Calculated properties

According to DFT-PBEsol, polar orthorhombic (Pca21) Hf0.5Zr0.5O2 with Mg on 3.12% of the cation sites and compensating vacancies on 1.56% of the O sites ((001) film, ε_xx = ε_yy = -1%, single SQS cell (Zr16Hf15MgO63)) (remark: not checked against measurements) has an a-axis length of 5.181 Å, a unit-cell parameter b of 4.983 Å and a lattice constant c of 5.101 Å.

According to DFT (LDA), ZnO, layered hexagonal, buckling suppressed by constraint, Be dopant on 8.33% of cation sites (stress-free, Zn44Be4O48 SQS supercell, one configuration) (remark: not checked against measurements) has an a-axis length of 3.303 Å and a lattice constant c of 4.478 Å.

According to DFT-r2SCAN, Mg/Zr co-doped rocksalt AlN with 4.17% Mg and 4.17% Zr on the cation sites (stress-free, Al44Mg2Zr2N48 SQS supercell, one configuration) (remark: not checked against measurements) has an a-axis length of 4.085 Å.

At the DFT-PBEsol level, CaNi2Ge2 in I4/mmm, tetragonal shows a unit cell dimension a of 4.028 Å and a lattice parameter c of 9.9086 Å.

According to DFT-PBEsol, rocksalt Al0.75Sc0.25N co-doped with 4.17% Be on the cation sublattice and 4.17% O on the anion sublattice (stress-free, Al34Sc12Be2N46O2 SQS supercell, one configuration) (remark: not checked against measurements) has an a-axis length of 4.168 Å.

According to DFT (LDA), wurtzite Al0.67Sc0.33N with La on 12.5% of the cation sites (stress-free, one quasi-random Al26Sc16La6N48 cell) (remark: not checked against measurements) has an a-axis length of 3.348 Å and a lattice constant c of 5.063 Å.

At the DFT (LDA) level, wurtzite GaN with B on 2.08% of the cation sites (stress-free, one quasi-random Ga47BN48 cell) (remark: not checked against measurements) shows an a-axis length of 3.140 Å and a lattice constant c of 5.120 Å.

According to r2SCAN+rVV10, polar orthorhombic (Pca21) Hf0.5Zr0.5O2 with Fe on 18.8% of the cation sites and compensating vacancies on 4.69% of the O sites (stress-free, Hf13Zr13Fe6O61 SQS supercell, one configuration) (remark: not checked against measurements) has an a-axis length of 5.204 Å, a unit-cell parameter b of 5.013 Å and a lattice constant c of 5.045 Å.

According to DFT (LDA), polar orthorhombic (Pca21) ZrO2 with Ce on 6.25% of the cation sites ((111) film at -1% biaxial strain, one quasi-random Zr30Ce2O64 cell) (remark: not checked against measurements) has an a-axis length of 5.202 Å, a unit-cell parameter b of 5.030 Å and a lattice constant c of 5.049 Å.

At the DFT (LDA) level, polar orthorhombic (Pca21) ZrO2 with Sr on 6.25% of the cation sites and compensating vacancies on 3.12% of the O sites ((111) film, ε_xx = ε_yy = 0%, single SQS cell (Zr30Sr2O62)) (remark: not checked against measurements) shows an a-axis length of 5.231 Å, a unit-cell parameter b of 5.021 Å and a lattice constant c of 5.082 Å.

At the DFT-PBEsol level, polar orthorhombic (Pca21) Hf0.5Zr0.5O2 with Y on 6.25% of the cation sites and compensating vacancies on 1.56% of the O sites ((001) film, ε_xx = ε_yy = +3%, single SQS cell (Hf15Zr15Y2O63)) (remark: not checked against measurements) shows an a-axis length of 5.411 Å, a unit-cell parameter b of 5.201 Å and a lattice constant c of 4.998 Å.

According to DFT-PBEsol, Ca-site-substituted CaTiO3 in the perovskite structure (1 Mg per 8 f.u.) (stress-free, space group Pm, pseudocubic axes a ≤ b ≤ c) (remark: not checked against measurements) has a unit-cell dimension a of 3.782 Å, a b lattice parameter of 3.787 Å, a lattice parameter c of 3.807 Å, a volume per formula unit of 54.51 Å³, a mean metal–anion–metal bridging angle between octahedra of 151.4 deg and a maximum angular distortion of the unit cell from 90° of 1.2 deg.